compound & space group & system & functional & result \\
\hline
orthorhombic Y7Co2Te2 & Imm2, orthorhombic & - & r2SCAN & cell length a 3.866 Å; b-axis lattice constant 15.66 Å; unit-cell parameter c 9.565 Å \\
In2SbSe & C2/m & - & PBEsol & cell length a 5.938 Å; b-axis lattice constant 5.943 Å; unit-cell parameter c 5.859 Å; crystal density 6.913 g/cc; average nearest-neighbor distance 2.930 Å; average distance between Sb and its 6 nearest neighbours 2.957 Å \\
A15 Ta3Sn & - & point defect Y_{Ta}, 1 out of 24 & r2SCAN & cell length a 5.323 Å; average bond length at the dopant site (14 nearest neighbors) 3.168 Å; ΔV/V (per-atom volumes) 1.720 % \\
tetragonal Cu2MoSe4 & I-42m, tetragonal & - & r2SCAN+rVV10 & cell length a 5.502 Å; unit-cell parameter c 10.73 Å; crystal density 5.510 g/cc; average nearest-neighbor distance 2.374 Å; mean layer spacing 5.366 Å \\
HgSnBi2 & R-3m & - & r2SCAN & cell length a 4.404 Å; unit-cell parameter c 21.70 Å; crystal density 10.08 g/cc; average nearest-neighbor distance 3.119 Å; minimum distance between any two atoms 3.119 Å \\
tetragonal IrRhNi2 & I-4m2, tetragonal & point defect Au_{Rh}, 1 out of 9 & r2SCAN & cell length a 3.633 Å; unit-cell parameter c 7.488 Å; average bond length at the dopant site (12 nearest neighbors) 2.633 Å; ΔV/V (per-atom volumes) 0.864 % \\
tetragonal MgLaZn2In & I-4m2, tetragonal & - & r2SCAN & cell length a 4.429 Å; unit-cell parameter c 11.46 Å \\
NbMo2ReS8 & Imm2 & - & r2SCAN+D3(BJ) & cell length a 3.182 Å; b-axis lattice constant 24.74 Å; unit-cell parameter c 5.512 Å \\
monoclinic ordered GaTe0.125Se0.625S0.25 & Pm, monoclinic & point defect Ge_{Ga} (site 1 of 8), 1 out of 32 & r2SCAN+D3(BJ) & cell length a 6.508 Å; b-axis lattice constant 3.762 Å; unit-cell parameter c 16.17 Å; average bond length at the dopant site (4 nearest neighbors) 2.496 Å; ΔV/V (per-atom volumes) 0.320 % \\
Zn2SnSe4 & I-4 & - & r2SCAN & cell length a 5.626 Å; unit-cell parameter c 11.35 Å \\
NaCuMnSe2 & Cm & - & r2SCAN & cell length a 7.083 Å; b-axis lattice constant 4.095 Å; unit-cell parameter c 7.160 Å \\
tetragonal Pt2NiAl3 & P-4m2, tetragonal & point defect Ga_{Al} (site 1 of 3), 1 out of 12 & r2SCAN & cell length a 4.062 Å; unit-cell parameter c 5.991 Å; average bond length at the dopant site (4 nearest neighbors) 2.530 Å; ΔV/V (per-atom volumes) 0.066 % \\